First-principles data

Calculations on a C atom (in a molecule with no bond to the surface; bonded to 3 H and Si; one of 3 alike) of intact adsorbed SiMe3(NEt2) on H-covered Ru(0001) (θ = 1 ML, fcc sites) (coverage 0.99 per nm²) with RPBE ΔSCF on r2SCAN+rVV10 geometries (remark: its lab check passed, but had no case like this; at best metastable, as a reacted form is lower; the hole is probably overscreened in this small cell; a charge-transfer final state, so the main line may lie higher) yield a C 1s core-level binding energy (CLBE, Fermi-level reference, aligned to one measured peak) of 284.46 eV.

With G0W0@ωB97X-D3(BJ)//ωB97X-D3(BJ), we obtain for gaseous FeCp(CO)2 (name: dicarbonyl(cyclopentadienyl)iron) (remark: not checked against measurements) a vertical ionization energy from occupied level 1 (counted from the HOMO, degenerate levels as one) of 7.5 eV, a vertical ionization energy from occupied level 2 (counted from the HOMO, degenerate levels as one) of 7.5 eV, a vertical ionization energy from occupied level 3 (counted from the HOMO, degenerate levels as one) of 7.7 eV, a vertical ionization energy from occupied level 4 (counted from the HOMO, degenerate levels as one) of 8.3 eV, a vertical ionization energy from occupied level 5 (counted from the HOMO, degenerate levels as one) of 8.4 eV and a vertical ionization energy from occupied level 6 (counted from the HOMO, degenerate levels as one) of 9.0 eV.

Calculations on the aqueous conversion of [Hf(C6H4O2)2(OH)(H2O)2]⁻ (pentagonal bipyramidal, singlet, ligand bound by 4 phenolic O) to [Hf(C6H4O2)2(OH)(H2O)]⁻ (octahedral, singlet, ligand bound by 4 phenolic O) (balanced by liquid water; ligand, in any protonation state: catecholate) with ωB97M-V/SMD//B3LYP-D4 with no outer waters (remark: not checked against measurements) yield a standard-state Gibbs free energy change (25 °C) of -0.1 kJ/mol.

Calculations on the etch reaction PbF2(s) + HCl(g) → PbFCl(g) + HF(g) of bulk solid phase of PbF2 (Fm-3m) with ωB97M-V//r2SCAN+rVV10 (remark: only r2SCAN+rVV10 has a lab check's verdict) yield a total reaction energy per atom removed of 2.12 eV.